Relaxed structures from a DFT study of Ag substituting for Al at the Σ3 (112)[1-10] symmetric tilt grain boundary in CsCl-type RhAl

They can include metastable forms and reference structures, such as a clean host or a free molecule. Learned potentials proposed many of the starting structures, and made any amorphous part.

A slab (1 Ag, 95 Al and 96 Rh atoms), relaxed in r2SCAN with the first 24 atoms held:
192
Lattice="8.4246 5.159 0 -8.4246 5.159 0 0 0 41.01" pbc="T T F"
Rh -4.213 4.344 18.525
Rh 0 4.344 18.525
Rh 4.213 4.344 18.525
Rh 0 9.503 18.525
Al 0 1.785 18.557
Al -4.212 6.944 18.557
Al 0 6.944 18.557
Al 4.212 6.944 18.557
Rh -2.107 2.648 19.896
Rh 2.106 2.648 19.896
Al -6.319 5.22 19.896
Al -2.106 5.22 19.896
Al 2.106 5.22 19.896
Al 6.318 5.22 19.896
Rh -2.106 7.807 19.896
Rh 2.106 7.807 19.896
Al 0 1.784 21.236
Al -4.212 6.943 21.236
Al 0 6.943 21.236
Al 4.212 6.943 21.236
Rh -4.213 4.344 21.27
Rh 0 4.344 21.27
Rh 4.213 4.344 21.27
Rh 0 9.503 21.27
Al -4.217 3.421 6.513
Al -0.005 3.421 6.513
Al 4.207 3.421 6.513
Al -0.005 8.58 6.513
Rh -0.005 0.831 6.588
Rh -4.217 5.99 6.588
Rh -0.005 5.99 6.588
Rh 4.207 5.99 6.588
Al -2.112 1.673 7.527
Al 2.1 1.673 7.527
Al -2.112 6.832 7.527
Al 2.1 6.832 7.527
Rh -6.324 4.229 7.652
Rh -2.111 4.229 7.652
Rh 2.101 4.229 7.652
Rh 6.313 4.229 7.652
Rh -0.007 2.567 8.915
Al -4.219 5.152 8.858
Al -0.007 5.152 8.858
Al 4.206 5.152 8.858
Rh -4.219 7.726 8.915
Rh -0.007 7.726 8.915
Rh 4.205 7.726 8.915
Al -0.007 10.311 8.858
Al -2.113 3.439 10.038
Al 2.099 3.438 10.039
Al -2.113 8.598 10.039
Al 2.099 8.598 10.038
Rh -6.325 6.022 10.101
Rh -2.113 6.022 10.101
Rh 2.1 6.022 10.101
Rh 6.312 6.022 10.101
Al -0.006 1.721 11.295
Rh -4.218 4.3 11.305
Rh -0.006 4.3 11.305
Rh 4.206 4.3 11.305
Al -4.218 6.88 11.295
Al -0.006 6.88 11.295
Al 4.207 6.88 11.295
Rh -0.006 9.459 11.305
Rh -2.112 2.599 12.522
Rh 2.101 2.599 12.522
Al -6.324 5.171 12.501
Al -2.111 5.171 12.501
Al 2.101 5.171 12.501
Al 6.313 5.171 12.501
Rh -2.112 7.758 12.522
Rh 2.101 7.758 12.522
Rh -0.004 0.873 13.722
Al -4.216 3.46 13.721
Al -0.004 3.46 13.721
Al 4.208 3.46 13.721
Rh -4.217 6.032 13.722
Rh -0.004 6.032 13.722
Rh 4.208 6.032 13.722
Al -0.004 8.619 13.721
Al -2.109 1.742 14.948
Al 2.103 1.742 14.948
Rh -6.322 4.328 14.946
Rh -2.109 4.328 14.946
Rh 2.103 4.328 14.946
Rh 6.315 4.328 14.946
Al -2.109 6.901 14.948
Al 2.103 6.901 14.948
Rh -4.214 2.606 16.123
Rh -0.002 2.606 16.123
Rh 4.21 2.606 16.123
Rh -0.002 7.765 16.123
Al -0.002 0.033 16.169
Al -4.215 5.192 16.169
Al -0.002 5.192 16.169
Al 4.21 5.192 16.169
Al -2.107 3.476 17.414
Al 2.105 3.476 17.414
Rh -6.32 6.069 17.387
Rh -2.107 6.069 17.387
Rh 2.105 6.069 17.387
Rh 6.317 6.069 17.387
Al -2.107 8.635 17.413
Al 2.105 8.635 17.413
Al -2.107 3.476 22.377
Al 2.106 3.475 22.377
Rh -6.319 6.069 22.406
Rh -2.107 6.069 22.407
Rh 2.105 6.069 22.406
Rh 6.317 6.069 22.406
Al -2.107 8.634 22.377
Al 2.105 8.635 22.378
Al -0.002 0.033 23.624
Al -4.214 5.193 23.627
Al -0.002 5.192 23.624
Al 4.21 5.192 23.625
Rh -4.214 2.608 23.671
Rh -0.002 2.607 23.67
Rh 4.21 2.607 23.672
Rh -0.002 7.766 23.671
Al -2.109 1.741 24.84
Al 2.104 1.74 24.842
Rh 2.104 4.324 24.85
Rh 6.315 4.324 24.85
Al -2.11 6.899 24.842
Al 2.103 6.9 24.84
Rh -6.321 4.326 24.85
Rh -2.109 4.326 24.85
Rh -0.004 0.876 26.068
Al -4.216 3.464 26.075
Al -0.003 3.461 26.073
Al 4.208 3.461 26.077
Rh -4.216 6.037 26.076
Rh -0.004 6.035 26.068
Rh 4.208 6.037 26.068
Al -0.005 8.62 26.073
Rh -2.111 2.594 27.274
Rh 2.102 2.591 27.281
Al -6.323 5.173 27.287
Al -2.112 5.173 27.286
Al 2.102 5.171 27.279
Al 6.312 5.171 27.279
Rh -2.112 7.75 27.281
Rh 2.101 7.753 27.274
Al -0.006 1.724 28.503
Rh -4.219 4.316 28.492
Rh -0.004 4.311 28.485
Rh 4.206 4.317 28.487
Al -4.218 6.891 28.532
Al -0.006 6.883 28.503
Al 4.207 6.889 28.509
Rh -0.008 9.47 28.485
Al -2.111 3.436 29.709
Al 2.105 3.432 29.716
Rh -6.331 6.014 29.707
Rh -2.106 6.014 29.707
Rh 2.103 6.019 29.687
Rh 6.31 6.019 29.686
Al -2.118 8.59 29.716
Al 2.098 8.596 29.709
Rh -4.219 2.595 30.897
Rh -0.01 2.567 30.897
Rh 4.206 2.576 30.908
Rh -0.003 7.726 30.896
Al -4.219 5.171 30.979
Al 0.002 5.15 30.965
Al 4.206 5.153 30.98
Al 8.409 5.15 30.965
Al -2.114 1.712 32.135
Rh -6.329 4.288 32.085
Rh -2.109 4.287 32.085
Rh 2.089 4.285 32.075
Rh 6.323 4.284 32.075
Al 2.101 6.871 32.135
Al 2.119 1.723 32.186
Al -2.131 6.882 32.185
Rh 0.024 5.934 33.35
Rh 4.206 6.062 33.316
Rh -0.035 0.774 33.35
Al -0.026 3.397 33.412
Rh -4.217 5.915 33.383
Al 0.014 8.556 33.411
Al -4.219 3.414 33.49
Ag 4.207 3.465 33.78
Rh -2.086 2.558 34.422
Rh 2.073 7.717 34.422
Rh 1.913 2.46 34.476
Al -6.362 5.112 34.505
Al -2.073 5.112 34.504
Al 2.117 5.12 34.465
Al 6.295 5.122 34.463
Rh -1.925 7.62 34.477

A slab (1 Ag, 95 Al and 96 Rh atoms), relaxed in r2SCAN with the first 24 atoms held:
192
Lattice="8.4246 5.159 0 -8.4246 5.159 0 0 0 41.01" pbc="T T F"
Rh -4.213 4.344 18.525
Rh 0 4.344 18.525
Rh 4.213 4.344 18.525
Rh 0 9.503 18.525
Al 0 1.785 18.557
Al -4.212 6.944 18.557
Al 0 6.944 18.557
Al 4.212 6.944 18.557
Rh -2.107 2.648 19.896
Rh 2.106 2.648 19.896
Al -6.319 5.22 19.896
Al -2.106 5.22 19.896
Al 2.106 5.22 19.896
Al 6.318 5.22 19.896
Rh -2.106 7.807 19.896
Rh 2.106 7.807 19.896
Al 0 1.784 21.236
Al -4.212 6.943 21.236
Al 0 6.943 21.236
Al 4.212 6.943 21.236
Rh -4.213 4.344 21.27
Rh 0 4.344 21.27
Rh 4.213 4.344 21.27
Rh 0 9.503 21.27
Al -0.019 3.442 6.532
Al 4.207 3.412 6.518
Al 0.007 8.601 6.534
Rh -0.049 0.87 6.596
Rh 4.208 5.854 6.576
Rh 0.039 6.029 6.597
Rh -4.218 6.09 6.6
Al -2.172 1.701 7.551
Al 2.078 1.685 7.562
Al -2.089 6.844 7.562
Al 2.163 6.859 7.551
Rh 2.081 4.222 7.673
Rh 6.333 4.222 7.675
Rh -6.333 4.257 7.69
Rh -2.101 4.257 7.691
Al -4.218 5.116 8.826
Rh -0.008 2.561 8.933
Al -0.028 5.143 8.858
Al 4.207 5.152 8.855
Rh -4.218 7.719 8.929
Rh -0.003 7.719 8.933
Rh 4.207 7.739 8.877
Al 0.017 10.303 8.857
Al -2.123 3.436 10.041
Al 2.112 8.595 10.041
Al 2.098 3.437 10.051
Rh -6.316 6.023 10.114
Rh -2.119 6.023 10.114
Rh 2.09 6.014 10.101
Rh 6.324 6.014 10.101
Al -2.108 8.595 10.052
Al 4.207 6.892 11.248
Al -0.004 1.716 11.301
Rh -4.217 4.308 11.315
Rh -0.01 4.297 11.311
Rh 4.207 4.302 11.303
Al -4.218 6.879 11.3
Al -0.006 6.875 11.301
Rh 0 9.457 11.311
Rh -2.114 2.594 12.522
Rh 2.102 2.596 12.528
Al -6.322 5.168 12.507
Al -2.112 5.167 12.507
Al 2.101 5.17 12.5
Al 6.315 5.17 12.5
Rh -2.111 7.755 12.528
Rh 2.104 7.753 12.522
Rh -0.004 0.871 13.727
Al -4.216 3.458 13.717
Al -0.006 3.458 13.721
Al 4.208 3.461 13.72
Rh -4.216 6.034 13.73
Rh -0.004 6.03 13.727
Rh 4.208 6.032 13.712
Al -0.001 8.617 13.721
Al -2.11 1.74 14.946
Rh -6.321 4.326 14.949
Rh -2.109 4.326 14.949
Rh 2.104 4.327 14.945
Rh 6.315 4.327 14.945
Al 2.105 6.899 14.947
Al 2.103 1.741 14.951
Al -2.109 6.9 14.951
Rh -4.214 2.605 16.121
Rh -0.002 2.606 16.125
Rh 4.21 2.607 16.126
Rh -0.002 7.765 16.124
Al -0.002 0.032 16.17
Al -4.214 5.191 16.17
Al -0.002 5.191 16.17
Al 4.21 5.192 16.164
Al -2.107 3.475 17.414
Al 2.106 3.476 17.413
Rh -6.32 6.068 17.389
Rh -2.107 6.068 17.389
Rh 2.106 6.068 17.387
Rh 6.317 6.068 17.387
Al -2.107 8.635 17.413
Al 2.105 8.634 17.414
Al -2.107 3.474 22.378
Al 2.106 3.473 22.377
Rh -6.32 6.067 22.407
Rh -2.107 6.066 22.407
Rh 2.105 6.067 22.407
Rh 6.317 6.067 22.407
Al -2.107 8.632 22.377
Al 2.105 8.633 22.378
Al -0.002 0.03 23.625
Al -4.215 5.189 23.626
Al -0.002 5.189 23.625
Al 4.21 5.188 23.624
Rh -4.214 2.604 23.672
Rh -0.002 2.604 23.671
Rh 4.21 2.603 23.671
Rh -0.002 7.763 23.671
Al -2.108 1.737 24.841
Al 2.103 1.736 24.841
Al -2.11 6.896 24.841
Al 2.102 6.896 24.841
Rh -6.322 4.32 24.852
Rh -2.109 4.321 24.852
Rh 2.103 4.321 24.851
Rh 6.315 4.321 24.851
Rh -0.004 0.873 26.072
Al -4.216 3.458 26.075
Al -0.003 3.457 26.075
Al 4.208 3.455 26.075
Rh -4.217 6.031 26.072
Rh -0.004 6.031 26.072
Rh 4.208 6.029 26.069
Al -0.005 8.616 26.075
Rh -2.11 2.586 27.28
Rh 2.101 2.587 27.281
Al -6.323 5.167 27.283
Al -2.112 5.167 27.283
Al 2.101 5.165 27.282
Al 6.314 5.165 27.282
Rh -2.112 7.745 27.281
Rh 2.1 7.745 27.28
Al -0.006 1.721 28.512
Rh -4.219 4.307 28.49
Rh -0.005 4.308 28.49
Rh 4.206 4.302 28.492
Al -4.218 6.877 28.514
Al -0.006 6.88 28.512
Al 4.206 6.874 28.495
Rh -0.007 9.467 28.49
Al -2.108 3.432 29.714
Al 2.1 3.426 29.719
Rh -6.325 6.01 29.704
Rh -2.113 6.01 29.704
Rh 2.101 6.007 29.702
Rh 6.309 6.006 29.702
Al -2.113 8.585 29.719
Al 2.094 8.591 29.714
Rh -0.009 2.572 30.908
Rh -4.22 7.722 30.919
Rh -0.007 7.732 30.908
Rh 4.205 7.725 30.882
Al -0.003 5.149 30.97
Al 4.204 5.137 30.972
Al -4.22 5.153 30.984
Al -0.012 10.308 30.97
Rh -6.335 4.279 32.101
Rh -2.105 4.279 32.101
Rh 2.097 4.268 32.099
Rh 6.311 4.268 32.098
Al -2.118 1.698 32.15
Al 2.099 1.695 32.165
Al -2.114 6.854 32.165
Al 2.102 6.857 32.151
Al -4.22 3.319 33.311
Rh -0.027 0.791 33.352
Rh -4.219 5.934 33.392
Rh 4.206 5.91 33.353
Rh 0.015 5.951 33.352
Al -0.021 3.38 33.501
Al 4.205 3.365 33.491
Al 0.007 8.539 33.5
Rh -2.146 2.53 34.45
Rh 2.089 2.548 34.431
Rh -2.102 7.707 34.432
Al -6.393 5.141 34.531
Al -2.044 5.14 34.532
Al 2.091 5.13 34.505
Al 6.319 5.129 34.505
Rh 2.133 7.688 34.452
Ag -4.22 4.114 35.717

A slab (96 Al and 96 Rh atoms), relaxed in r2SCAN with the first 24 atoms held:
192
Lattice="8.4246 5.159 0 -8.4246 5.159 0 0 0 41.01" pbc="T T F"
Rh -4.213 4.344 18.525
Rh 0 4.344 18.525
Rh 4.213 4.344 18.525
Rh 0 9.503 18.525
Al 0 1.785 18.557
Al -4.212 6.944 18.557
Al 0 6.944 18.557
Al 4.212 6.944 18.557
Rh -2.107 2.648 19.896
Rh 2.106 2.648 19.896
Al -6.319 5.22 19.896
Al -2.106 5.22 19.896
Al 2.106 5.22 19.896
Al 6.318 5.22 19.896
Rh -2.106 7.807 19.896
Rh 2.106 7.807 19.896
Al 0 1.784 21.236
Al -4.212 6.943 21.236
Al 0 6.943 21.236
Al 4.212 6.943 21.236
Rh -4.213 4.344 21.27
Rh 0 4.344 21.27
Rh 4.213 4.344 21.27
Rh 0 9.503 21.27
Al -0.019 3.444 6.532
Al 4.207 3.415 6.518
Al 0.006 8.603 6.534
Rh -0.049 0.873 6.596
Rh 4.208 5.857 6.577
Rh 0.039 6.032 6.597
Rh -4.218 6.093 6.601
Al -2.172 1.703 7.552
Al 2.078 1.687 7.563
Al -2.089 6.847 7.562
Al 2.163 6.862 7.551
Rh 2.081 4.224 7.674
Rh 6.333 4.225 7.675
Rh -6.333 4.259 7.691
Rh -2.101 4.259 7.691
Al -4.218 5.119 8.827
Rh -4.218 2.583 8.877
Rh -0.008 2.564 8.933
Al -0.028 5.146 8.858
Al 4.207 5.155 8.855
Rh -4.218 7.722 8.929
Rh -0.003 7.722 8.933
Al 0.017 10.305 8.857
Al -2.124 3.438 10.041
Al 2.112 8.598 10.041
Al 2.097 3.439 10.052
Rh -6.316 6.026 10.114
Rh -2.119 6.025 10.114
Rh 2.09 6.017 10.101
Rh 6.324 6.016 10.101
Al -2.109 8.597 10.052
Al 4.207 6.894 11.248
Al -0.004 1.718 11.301
Rh -4.218 4.311 11.315
Rh -0.01 4.3 11.311
Rh 4.207 4.304 11.304
Al -4.218 6.881 11.3
Al -0.006 6.877 11.301
Rh 0 9.459 11.311
Rh -2.114 2.596 12.522
Rh 2.102 2.598 12.528
Al -6.322 5.169 12.507
Al -2.112 5.169 12.508
Al 2.101 5.172 12.5
Al 6.314 5.172 12.5
Rh -2.112 7.757 12.528
Rh 2.104 7.755 12.522
Rh -0.004 0.873 13.727
Al -4.216 3.46 13.717
Al -0.006 3.459 13.721
Al 4.208 3.463 13.721
Rh -4.216 6.035 13.73
Rh -0.004 6.032 13.727
Rh 4.208 6.034 13.712
Al -0.001 8.619 13.721
Al -2.11 1.742 14.947
Rh -6.321 4.327 14.948
Rh -2.109 4.328 14.949
Rh 2.104 4.329 14.945
Rh 6.315 4.329 14.945
Al 2.105 6.901 14.947
Al 2.103 1.742 14.951
Al -2.109 6.901 14.951
Rh -4.214 2.605 16.121
Rh -0.002 2.607 16.125
Rh 4.21 2.608 16.126
Rh -0.002 7.765 16.124
Al -0.002 0.033 16.17
Al -4.214 5.192 16.17
Al -0.002 5.192 16.17
Al 4.21 5.193 16.164
Al -2.107 3.475 17.415
Al 2.106 3.476 17.414
Rh -6.32 6.069 17.389
Rh -2.107 6.068 17.389
Rh 2.105 6.069 17.387
Rh 6.317 6.069 17.387
Al -2.107 8.635 17.413
Al 2.106 8.634 17.414
Al -2.107 3.476 22.378
Al 2.106 3.475 22.377
Rh -6.32 6.069 22.407
Rh -2.107 6.068 22.407
Rh 2.105 6.069 22.407
Rh 6.318 6.07 22.407
Al -2.107 8.635 22.377
Al 2.105 8.635 22.378
Al -0.002 0.034 23.625
Al -4.215 5.193 23.625
Al -0.002 5.193 23.625
Al 4.21 5.193 23.623
Rh -4.214 2.608 23.671
Rh -0.001 2.608 23.672
Rh 4.211 2.607 23.671
Rh -0.002 7.767 23.672
Al -2.108 1.743 24.841
Al 2.103 1.742 24.84
Al -2.109 6.901 24.841
Al 2.103 6.902 24.841
Rh -6.321 4.326 24.853
Rh -2.109 4.327 24.853
Rh 2.103 4.327 24.851
Rh 6.316 4.327 24.851
Rh -0.003 0.88 26.073
Al -4.216 3.464 26.075
Al -0.003 3.464 26.076
Al 4.209 3.463 26.069
Rh -4.216 6.038 26.073
Rh -0.004 6.039 26.073
Rh 4.208 6.039 26.069
Al -0.004 8.623 26.076
Rh -2.111 2.596 27.283
Rh 2.101 2.594 27.281
Al -6.324 5.175 27.284
Al -2.111 5.176 27.284
Al 2.1 5.175 27.28
Al 6.315 5.175 27.28
Rh -2.111 7.754 27.28
Rh 2.101 7.755 27.283
Al -0.003 1.734 28.512
Rh -4.218 4.317 28.494
Rh -0.005 4.319 28.494
Rh 4.206 4.316 28.478
Al -4.217 6.89 28.512
Al -0.008 6.893 28.512
Al 4.207 6.889 28.503
Rh -0.007 9.478 28.493
Al -2.11 3.441 29.717
Al 2.101 3.44 29.716
Rh -6.327 6.018 29.709
Rh -2.11 6.019 29.709
Rh 2.097 6.021 29.703
Rh 6.314 6.021 29.702
Al -2.113 8.599 29.716
Al 2.098 8.6 29.717
Rh -0.002 2.588 30.912
Rh 4.205 2.589 30.904
Al 4.205 5.146 30.932
Rh -0.012 7.747 30.913
Rh 4.205 7.732 30.909
Al -4.219 5.163 30.963
Al -0.004 5.16 30.979
Al 8.415 5.16 30.979
Al -2.103 1.699 32.143
Rh -6.334 4.269 32.11
Rh -2.105 4.27 32.109
Rh 2.112 4.289 32.104
Rh 6.296 4.291 32.102
Al 2.088 6.858 32.142
Al 2.098 1.712 32.157
Al -2.113 6.872 32.157
Rh 4.204 5.943 33.334
Rh -4.22 5.972 33.333
Rh -0.004 0.794 33.358
Al -4.218 3.467 33.384
Rh -0.01 5.953 33.358
Al 0.004 3.398 33.505
Al 4.206 3.389 33.51
Al -0.018 8.558 33.504
Rh 2.099 2.544 34.433
Rh -2.112 7.702 34.431
Rh -2.146 2.509 34.463
Al -6.291 5.115 34.539
Al -2.151 5.113 34.541
Al 2.058 5.119 34.517
Al 6.352 5.119 34.517
Rh 2.134 7.668 34.463
Al 4.207 7.172 35.582
